Computed values

Within transition-state theory on HSE06-D3(BJ)//r2SCAN+rVV10, the reaction O-H* + PH3 → O-PH2* + H2 on methylated a-SiO₂ representing SiOCH, with surface densities of 2.8 nm⁻² for Si-CH₃ and 1.4 nm⁻² for OH (1.45 nm² periodic slab, gas held at 10 Pa) (remark: not checked against measurements; one patch of a glass that a learned potential made; the slab may have a lower form) is found to have a log10 of the rate constant of desorption of the gaseous product in s⁻¹ (250 °C) of 12.3.
the gas-phase ion-pair formation e⁻ + MgCp(SH) → Mg(SH)⁺ + Cp⁻ + e⁻ was studied in CCSD(T)//ωB97X-D3(BJ) (remark: not checked against measurements), where its thermochemical threshold energy at 0 K equals 9.12 eV.
Within rev-vdW-DF2//r2SCAN+rVV10, the reaction MoO2Cl2 → MoO2Cl* + Cl* at a full inhibitor layer of phenol (bound by phenol → C6H5O* + ½ H2; 2.6 per nm²) on bare Mo(110) (1.54 nm² cell) (remark: not checked against measurements; from a constrained structure, not a true saddle) is found to have a transition-state energy (relative to the separated reactants) of 0.29 eV and an activation barrier (from the adsorbed state) of 0.91 eV.
Within DFT (PBEsol), Li at an interstitial site (Liᵢ) in B4 zinc(II) oxide (most stable configuration on the diffusion path) (remark: a rival form or path lies close; not checked against measurements) is found to have a relaxation volume (charge +1, Fermi level at the valence band top) of 6.4 Å³ and a relaxation volume (charge +1, Fermi level at the conduction band bottom) of 8.0 Å³.
O at the coincidence interface of Mo(110) with β-Si3N4(0001) (one solute atom per 1.05 nm², matched at 15:2 surface cells, rotated by 19.5°, Si3N4 strained by 3.6% and 1.5%) was studied in DFT (r2SCAN) (remark: not checked against measurements; an idealized interface, with no sites tried inside the Si3N4; the fracture surfaces are metastable), where its free-surface segregation energy from an interstitial site in bulk Mo (negative if bound) (solute on the Mo fracture surface) equals -4.16 eV.
Within ωB97M-V//ωB97X-D3(BJ), gaseous Si(SiH3)Cl2 (name: dichloro(silyl)silicon) is found to have a Si 3p share of the orbital emptied by vertical ionization of 55 %, a Cl 3p share of the orbital emptied by vertical ionization of 21 %, a Si 3s share of the orbital emptied by vertical ionization of 14 %, a H 1s share of the orbital emptied by vertical ionization of 4 %, a share of the orbital emptied by vertical ionization that lies outside the free atoms' occupied shells of 6 % and a root-mean-square radius of the orbital emptied by vertical ionization of 1.9 Å.
Within HSE06 ΔSCF on r2SCAN geometries, C on Si's site next to P on Si's site in β-Si3N4 (P63/m) (charge -3, atom: C with 2 N at 1.50 to 1.53 Å, 1 P at 1.79 Å and 1 Si at 1.90 Å, part of the defect) (remark: such values missed their lab check) is found to have a core-level C 1s binding-energy shift (relative to C on Si's site at charge 0) of -6.32 eV.
an Mg atom inserted into amorphous Al₂O₃ (mean of per-cell minimum-energy sites) was studied in PBEsol on r2SCAN geometries (remark: not checked against measurements; a learned potential made the glass; charge or spin leaves the guest in some cells; a charge between them is left out, as it didn't stay on the guest), where its transition level above valence band (+2/0) equals 3.07 eV.
gaseous ZnCp2⁺ (doublet, cation of: bis(cyclopentadienyl)zinc) was studied in ωB97X-D3(BJ), where its shortest Zn-C distance (center to ligand) equals 2.055 Å, its longest Zn-C distance (center to ligand) equals 3.397 Å and its Cp-Zn-Cp angle equals 149 degrees.
Within transition-state theory on r2SCAN+rVV10, the reaction [C6H6N]* + TiCl4 → Cl* + [C6H6N]TiCl3 at a full inhibitor layer of aniline (bound by aniline → C6H6N* + ½ H2; 4.5 per nm²) on TiN (100), bare (1.78 nm² periodic slab, gas held at 10 Pa) (remark: not checked against measurements; from a constrained structure, not a true saddle; its electronic state is in doubt; the true top may be higher; with estimated vibrations) is found to have a log10 of the net rate per site in s⁻¹, ignoring competing reactions (150 °C) of -24.4, a log10 of the net rate per site in s⁻¹, ignoring competing reactions (250 °C) of -19.9 and a log10 of the net rate per site in s⁻¹, ignoring competing reactions (350 °C) of -16.9.
Within ωB97X-D3(BJ), gaseous NbCl2 (name: niobium dichloride) is found to have a Hirshfeld charge on the Nb atom of 0.48 e, a Hirshfeld charge on each Cl atom of -0.24 e, a Hirshfeld spin population on the Nb atom of 2.93 and a Hirshfeld spin population on each Cl atom of 0.03.
an isolated slab with 6 metal-atom layers built from bulk P42/nmc HfO₂ in the (001) orientation (indices referred to a 3.6 × 3.6 × 5.2 Å cell, in-plane lattice parameters optimized, as-cut areas used, clean surfaces) was studied in r2SCAN+rVV10 (remark: not checked against measurements; the film left that phase as it relaxed, and what it became depends on the search; the k-mesh can miss a band edge), where its ionisation energy (mean of both faces) equals 8.48 eV, its electron affinity (mean of both faces) equals 3.80 eV and its calculated band gap (counting any surface states) equals 4.69 eV.